Calculated properties

Compound	Case	Method	Remark	Result
suspended 6-cation-layer-thick membrane cut parallel to the (101) plane of polar orthorhombic HfO2 (Pmn2_1)	indexing cell: 3.4 × 5.1 × 3.8 Å, positive face: added F⁻, negative face: F replacing O, coverage per face: 1 per 26 Å² cell	r2SCAN+rVV10	not checked against measurements; it may have no barrier to the lower form; only metastable	average bond distance in metal layer 1 counting from the positively polarised surface 2.060 angstrom; average bond distance in metal layer 2 counting from the positively polarised surface 2.134 angstrom; average bond distance in metal layer 3 counting from the positively polarised surface 2.131 angstrom; average bond distance in metal layer 4 counting from the positively polarised surface 2.132 angstrom; average bond distance in metal layer 5 counting from the positively polarised surface 2.133 angstrom; average bond distance in metal layer 6 counting from the positively polarised surface 2.086 angstrom
M-phase (P21/c) ZrO2 (110) film with 8 layers of metal ions and vacuum on both sides	double-sided H2O adsorption, 3 per side per 39 Å² cell	r2SCAN+rVV10	not checked against measurements	mean bond length in cation plane 1 from each surface, averaged over both sides 2.142 angstrom; mean bond length in cation plane 2 from each surface, averaged over both sides 2.144 angstrom; mean bond length in cation plane 3 from each surface, averaged over both sides 2.146 angstrom; mean bond length in cation plane 4 from each surface, averaged over both sides 2.146 angstrom
M-phase (P21/c) Hf0.5Zr0.5O2 (010) film with 6 layers of metal ions and vacuum on both sides	Hf planes alternating with Zr planes, H2O coverage: 1 per 27 Å² cell on each face	r2SCAN+rVV10	not checked against measurements; sensitive to the arrangement of H	average bond distance in metal layer 1 counting from the face with the higher vacuum energy 2.117 angstrom; average bond distance in metal layer 2 counting from the face with the higher vacuum energy 2.132 angstrom; average bond distance in metal layer 3 counting from the face with the higher vacuum energy 2.135 angstrom; average bond distance in metal layer 4 counting from the face with the higher vacuum energy 2.135 angstrom; average bond distance in metal layer 5 counting from the face with the higher vacuum energy 2.132 angstrom; average bond distance in metal layer 6 counting from the face with the higher vacuum energy 2.123 angstrom